First-principles data

According to r2SCAN+rVV10, InSr2I4Br (space group I4/mcm, tetragonal) has a total magnetic moment per atom of 0.0 μB per atom.
According to DFT (r2SCAN), Cu2YLi2Si2 (space group R-3m, rhombohedral) has an E_form of -0.5 eV atom⁻¹.
According to r2SCAN+rVV10, AuCl (space group I4_1/amd, tetragonal) has an E_form of -0.3 eV atom⁻¹. In the lab, AuCl (I41/amd) shows a formation enthalpy of -35 kJ/mol (298 K).
At the phonons at Γ and the response to a field (r2SCAN) level, CuBSeS (space group I2_12_12_1, orthorhombic) (temperature: 300, bands: hse06, carriers: holes, doping: 19) shows a static relative permittivity supplied to AMSET of 9.6 and an effective polar phonon energy of 50 meV.
At the DFT (r2SCAN) level, distorted antiperovskite Ca3AsN shows an electron density-of-states effective mass of 0.58 m₀, a lightest principal electron mass of 0.32 m₀, a heaviest principal electron mass of 0.59 m₀, a CB to CB+1 separation ΔE at the CBM k-point of 0.03 eV, a DOS effective mass md* for holes of 0.62 m₀ and a lowest hole effective mass in any crystal direction of 0.45 m₀.
According to DFT (r2SCAN), Ni3N (space group R-3c, rhombohedral) has an E_form of 0.0 eV atom⁻¹. In experiments on Ni3N (P6322), the formation enthalpy is 0.85 kJ/mol (298 K).
According to r2SCAN with spin-orbit coupling, ZrAsTe (space group Immm) has an E_inv (r2SCAN, negative for inverted bands) of -1.78 eV.
At the PBEsol, Reuss's bound at 300 K level, Rh8Eu3B6 (space group Fmmm, orthorhombic) shows a BR (300 K, PBEsol) of 181.4 GPa.
At the DFT (r2SCAN) level, Pt3Th3Sb4 (space group I-43d, cubic) shows a theoretical density of 11.99 g/cm3, an E_hull (compound itself excluded from the hull) of -219 meV atom⁻¹ and a cohesive energy per atom of 5.78 eV atom⁻¹.
According to DFT (r2SCAN), CsAuO2H2 (space group P1, triclinic) has a total magnetic moment per atom of 0.0 μB per atom.
At the DFT (r2SCAN) level, Ac2Ge2O7 (space group Cmc2_1, orthorhombic) (temperature: 300) shows a κL along the highest-κ direction at room temperature (r2SCAN, BTE) of 2.25 W m-1 K-1, a r2SCAN-BTE orientationally averaged lattice thermal conductivity at room temperature in the isotopically pure limit of 1.70 W m-1 K-1, a four-phonon contribution to the total scattering rate of heat-carrying phonons at room temperature (BTE, r2SCAN) of 10 % and a mean free path above which phonons carry half of the heat at room temperature (Boltzmann transport, r²SCAN) of 5.9 nm.
According to DFT (r2SCAN), NbGa3Ra3Si2O14 (space group P1, triclinic) has a static dielectric constant κ of 12.